First-principles data

Calculations on 2H-molybdenum ditelluride with mTASK yield a calculated band gap E_g of 1.15 eV. When MoTe2 (P63/mmc) is measured, the band gap is 1.0 eV (2H, indirect, bulk).
Calculations on Hg2Zn3SSe4 in R3m, rhombohedral with DFT-HSE06 yield a calculated band gap E_g of 0.95 eV.
Calculations on Ta2W3Mn in R-3m with DFT-HSE06 yield a calculated band gap E_g of 0.00 eV.
Calculations on CdI2-type vanadium ditelluride with HSE12s yield a calculated band gap E_g of 0.00 eV.
Calculations on SrEuPt2Ge6 in Amm2, orthorhombic with HISS yield a calculated band gap E_g of 0.00 eV.
With DFT-HSE06, we obtain for CaAu2GeS2Se2 in C2 a calculated band gap E_g of 2.01 eV.
With optB86b-vdW, we obtain for InGa3P2Sb2 in R3m, rhombohedral a calculated band gap E_g of 0.00 eV.
With DFT-HSE06, we obtain for Hf3NbCN3 in Amm2, orthorhombic a calculated band gap E_g of 0.00 eV.